Q: What does ωB97M-V//r2SCAN+rVV10 give for tetrakis(tert-butoxo)hafnium adsorbed on a full inhibitor layer of butanal (bound by butanal → C4H8O*; 0.9 per nm²) on a-Si3N4 surface bearing 4.3 NH2 groups and 4.3 NH groups per nm² (simulation cell cross-section 1.16 nm²) (remark: not checked against measurements; crowded by its periodic images; one patch of a glass that a learned potential made; the slab has a lower form)?
A: The molecular adsorption energy (negative if bound) is -1.64 eV.

Task: estimate the HISS result for a substitutional Mn impurity in diamond cubic Si in Fd-3m, cubic (total magnetization (μB): 3 for q = 0, 4 for q = -1) (remark: may be a broken-symmetry spin state).
Answer: mass-weighted displacement ΔQ between the charge states (0/-1) 2.26 amu^½ Å and largest displacement of an atom between the charge states (0/-1) 0.15 Å

Q: What does r2SCAN+rVV10 give for SiPh(OMe)3 adsorbed on amorphous SiO2 with 2.1 OSiMe3 and 2.1 OH per nm² (coverage 0.69 per nm², intact) (remark: not checked against measurements; distant slab atoms move, so it may depend on the cell's size; one small patch, and a learned potential made the glass; the surface is metastable, as it has a lower form)?
A: The adsorption energy (negative if bound) is -0.94 eV.

Task: estimate the hybrid DFT (HSE06) result for substitutional N at the O site in a-InGaZnO with In:Ga:Zn = 3:2:1 (where the removed O had bonds to Ga (1.89 Å), Zn (1.94 Å) and In (2.18 and 2.49 Å)) (remark: a learned potential made the glass; not checked against measurements, and a related check on crystals missed; a single hole may be bound too weakly; one site in one model).
Answer: transition level below conduction band (+1/0) 0.95 eV, transition level below conduction band (0/-1) 0.95 eV, transition level above valence band (+1/0) 1.55 eV and transition level above valence band (0/-1) 1.55 eV

Task: estimate the DFT (r2SCAN) result for substitutional Rh on the Cu site in CuAl2 in I4/mcm, tetragonal (remark: not checked against measurements).
Answer: solution energy (against bulk Rh and bulk Cu) -1.64 eV

Task: estimate the DFT (r2SCAN) result for an O monovacancy next to substitutional N on the O site in monoclinic HfO2 (charge +3, on the O site with 3 Hf at 2.04 to 2.14 Å, atom: N with 1 O at 1.53 Å and 3 Hf at 2.15 to 2.33 Å, part of the defect).
Answer: Bader charge of N (ground state) -0.96 e

Task: estimate the HSE06-D3(BJ)//r2SCAN+rVV10 result for the reaction O-AlMeCl* + H2O → O-AlCl(OH)* + CH4 (co-reactant's ligand exchange; following O-H* + AlMe2Cl → O-AlMeCl* + CH4; the grafted Al is bonded to one O and one OH of the surface) on amorphous InGaZnO4 with 6.9 OH per nm² (1.16 nm² cell) (remark: r2SCAN+rVV10 missed its lab check on barriers; a higher saddle may lie on the way; one patch of a glass that a learned potential made; other bonds change too; the barrier may be largely the molecule's release from another site).
Answer: activation barrier (from the adsorbed state) 1.29 eV, transition-state energy (relative to the separated reactants) 0.48 eV, reverse barrier (from the adsorbed products) 2.11 eV and overall barrier (largest rise from any state to a later one, desorption included) 1.29 eV

Task: estimate the DFT (r2SCAN) result for Pca2₁ ZrO2 with 6.25% Y on cation sites, compensated by vacancies on 1.56% of O sites (epitaxially strained to the (111) plane of the polar phase at +1% biaxial strain, in its own lowest-energy orientation, single Zr30Y2O63 SQS) (remark: not checked against measurements).
Answer: energy relative to the polar Pca21 film 0.0 meV per formula unit

Task: estimate the HSE06 at r2SCAN's lattice result for N on Ga's site in wurtzite GaN in P63mc (charge +2, Cs symmetry, local vibrational mode: the 3rd highest of 7).
Answer: harmonic wavenumber 918 cm-1

Task: estimate the HSE06 on r2SCAN geometries result for an O atom (bonded to 2 Ga and 2 Zn; 3.39 Å from the defect) at interstitial H (charge -1; as a hydroxyl; nearest metals Ga at 2.4 Å, Ga at 2.7 Å, In at 2.7 Å, Ga at 2.8 Å and Ga at 3.1 Å) in amorphous In-Ga-Zn oxide (In:Ga:Zn = 2:1:1) (remark: such values missed their lab check; a learned potential made the glass; the structure isn't a minimum in HSE06; it may ionize in a larger cell; metals trap two of the electrons, and in HSE06 such forms are almost never as stable as charge +1; the sign means little, as η is near 1).
Answer: quadrupole coupling C_Q of ¹⁷O 2.42 MHz

Q: What does PBE0-D3(BJ)//ωB97X-D3(BJ) give for the gas-phase dissociative ionization e⁻ + IrCp(CO)(PMe3) → Ir(CO)(PMe3)⁺ + Cp + 2 e⁻ (remark: not checked against measurements)?
A: The thermochemical threshold energy at 0 K is 10.63 eV.

Task: estimate the RPBE//rev-vdW-DF2 result for BHCl(a) → BH(a) + Cl(a) on the Ir(111) facet (remark: not checked against measurements).
Answer: reaction energy (each species adsorbed separately) -0.49 eV